DFT results

Ba4As2IBr (space group P2/m) by r2SCAN+rVV10 -> computed smallest direct gap 1.32 eV, computed SOC-corrected band gap 1.29 eV
K2CeBr4F2 (space group C2/m) by HSE06 hybrid DFT -> computed smallest direct gap 2.26 eV, computed SOC-corrected band gap 2.17 eV
Ba2BiGa11O20 (space group Cm) by HSE06 hybrid DFT -> computed smallest direct gap 4.96 eV, computed SOC-corrected band gap 4.61 eV, computed SOC-corrected minimum direct gap 4.61 eV
low kalsilite (KAlSiO4) by HSE06 hybrid DFT -> computed smallest direct gap 6.43 eV, computed SOC-corrected band gap 6.34 eV
K2Li4BiSb (space group Pmm2) by HSE06 hybrid DFT -> computed smallest direct gap 1.15 eV, computed SOC-corrected band gap 0.94 eV, computed SOC-corrected minimum direct gap 0.94 eV
CaAg2PdF6 (space group C2/m) by HSE06 hybrid DFT -> computed smallest direct gap 3.37 eV, computed SOC-corrected band gap 3.33 eV
CaBr2·4H2O (space group P-1) by HSE06 hybrid DFT -> computed smallest direct gap 5.79 eV, computed SOC-corrected band gap 5.72 eV
CsCaCrCl6 (space group P312) by r2SCAN+U+rVV10 -> computed smallest direct gap 3.05 eV
RbK2CuF6 (space group P21/c) by HSE06 hybrid DFT -> computed smallest direct gap 4.32 eV
Pa2H2SeS2 (space group R-3m) by HSE06 hybrid DFT -> computed smallest direct gap 1.15 eV
Rb2NiSb2 (space group Cmcm) by HSE06 hybrid DFT -> computed smallest direct gap 1.45 eV, computed SOC-corrected band gap 1.21 eV, computed SOC-corrected minimum direct gap 1.45 eV
FePa2GeO8 (space group Cmmm) by HSE06 hybrid DFT -> computed smallest direct gap 3.29 eV, computed SOC-corrected band gap 3.16 eV
Ba3Mn2ZrO9 (space group P63/mmc) by HSE06 hybrid DFT -> computed smallest direct gap 3.89 eV
Na2PaS3 (space group C2/m) by HSE06 hybrid DFT -> computed smallest direct gap 2.23 eV
Ba3SnP4 (space group Pnma) by HSE06 hybrid DFT -> computed smallest direct gap 1.20 eV, computed SOC-corrected band gap 1.09 eV, computed SOC-corrected minimum direct gap 1.20 eV
Cs4Pu3Si4O17 (space group C2/m) by HSE06 hybrid DFT -> computed smallest direct gap 1.22 eV
CsRb2CuO2 (space group I4/mmm) by r2SCAN+rVV10 -> computed smallest direct gap 1.66 eV
C18H17NO4 (space group P-1) by r2SCAN+rVV10 -> computed smallest direct gap 2.71 eV
K3MoH8 (space group I-42m) by HSE06 hybrid DFT -> computed smallest direct gap 3.11 eV
BiMnTeO6 (space group P21/c) by HSE06 hybrid DFT -> computed smallest direct gap 2.97 eV, computed SOC-corrected band gap 2.86 eV
K2Cd2IrO6 (space group C2/m) by HSE06 hybrid DFT -> computed smallest direct gap 1.64 eV
LaAgOSe (space group P4/nmm) by r2SCAN meta-GGA -> computed smallest direct gap 1.67 eV
CsKCeS3 (space group C2/c) by HSE06 hybrid DFT -> computed smallest direct gap 2.26 eV, computed SOC-corrected band gap 2.13 eV, computed SOC-corrected minimum direct gap 2.14 eV
Fe2Mo2O7(SeO3)2·H2O (space group C2/c) by r2SCAN+U -> computed smallest direct gap 2.65 eV